Simulation summary

compound & symmetry & system & method & result \\
\hline
monoclinic PdFe8Pt3 intermetallic & No. 10 & - & PBEsol & electronic density of states near the Fermi level (within about 0.4 eV) 1.055 states/eV per atom; spin polarization ratio near the Fermi energy -33.77 %; modulus of rigidity (Hill average) 63.56 GPa; Young's modulus (Voigt–Reuss–Hill average) 172.1 GPa; highest spin magnetic moment among all atomic sites 2.807 μ_B; Voigt-Reuss-Hill Poisson ratio ν_VRH 0.353 \\
tetragonal Hf3Nb3Ru4Ir2 intermetallic & No. 123 & - & LDA & electronic density of states near the Fermi level (within about 0.4 eV) 0.982 states/eV per atom \\
monoclinic lead tin zinc selenide (PbSn4ZnSe6) & No. 10 & - & HSE06 & electronic density of states near the Fermi level (within about 0.4 eV) 0.041 states/eV per atom \\
trigonal Nb2Co8NiAl intermetallic & No. 156 & - & vdW-DF & electronic density of states near the Fermi level (within about 0.4 eV) 1.366 states/eV per atom; spin polarization ratio near the Fermi energy -10.52 %; highest spin magnetic moment among all atomic sites 1.011 μ_B \\
monoclinic Co8BC3 & No. 12 & in the ferromagnetic phase & optB86b-vdW & electronic density of states near the Fermi level (within about 0.4 eV) 1.107 states/eV per atom; spin polarization ratio near the Fermi energy -1.31 %; highest spin magnetic moment among all atomic sites 0.017 μ_B \\
monoclinic GeCu3O4 & No. 7 & - & PBEsol & electronic density of states near the Fermi level (within about 0.4 eV) 0.525 states/eV per atom; spin polarization ratio near the Fermi energy -28.14 %; highest spin magnetic moment among all atomic sites 0.308 μ_B \\
trigonal strontium silver zinc antimonide (Sr3Ag2Zn2Sb4) & No. 164 & +6.75% shear, axes [1-100] and [0001] & v2-sregTM & electronic density of states near the Fermi level (within about 0.4 eV) 0.098 states/eV per atom \\
monoclinic Ag8Sn3 intermetallic & No. 12 & - & MS0 & electronic density of states near the Fermi level (within about 0.4 eV) 0.294 states/eV per atom \\
tetragonal CeAsSb & No. 129 & - & HSE06 & electronic density of states near the Fermi level (within about 0.4 eV) 0.398 states/eV per atom \\
CsLiHgF6 & P-31c & - & vdW-DF3-opt2 & electronic density of states near the Fermi level (within about 0.4 eV) 0.602 states/eV per atom \\
Rh5PtAl6 & Cmmm & - & vdW-DF-C09 & electronic density of states near the Fermi level (within about 0.4 eV) 0.318 states/eV per atom \\
Ni5Si & Cmmm & spins ferromagnetic & TASK & electronic density of states near the Fermi level (within about 0.4 eV) 0.830 states/eV per atom; spin polarization ratio near the Fermi energy -50.25 %; highest spin magnetic moment among all atomic sites 0.419 μ_B \\
triclinic Sb6SeS5 & No. 1 & - & r2SCAN+rVV10 & electronic density of states near the Fermi level (within about 0.4 eV) 0.099 states/eV per atom \\
orthorhombic dicobalt boride & No. 70 & spin-restricted & r²SCAN & electronic density of states near the Fermi level (within about 0.4 eV) 1.442 states/eV per atom; energy relative to the ferromagnetically initialized state 250.7 meV per Co atom \\
hexagonal ordered TiSe1.5Te0.5 & No. 187 & - & LDA & electronic density of states near the Fermi level (within about 0.4 eV) 0.674 states/eV per atom \\
cubic Mn4FeRu3Ni4Ga4 & No. 215 & +0.75% uniaxial deformation along [111] & PBEsol & electronic density of states near the Fermi level (within about 0.4 eV) 0.695 states/eV per atom; spin polarization ratio near the Fermi energy 49.49 %; highest spin magnetic moment among all atomic sites 3.016 μ_B; E_strained − E_unstrained 0.666 meV atom⁻¹; σ_uniaxial (tensile > 0) 2.332 GPa \\